DFT results

[r2SCAN+rVV10] C8H6O5Zn in C2/c: upper limit of the phonon spectrum = 3361 cm⁻¹, ωLO,max at Γ = 3360 cm⁻¹
[r²SCAN] L12 Fe3Ge: upper limit of the phonon spectrum = 309 cm⁻¹, average phonon frequency = 200 cm⁻¹, ΘD from the first moment of the phonon DOS = 384 K, widest phononic band gap = 0 cm⁻¹, zero-point energy = 37.2 meV atom⁻¹, mass-specific isochoric heat capacity at 298 K = 0.383 J/g·K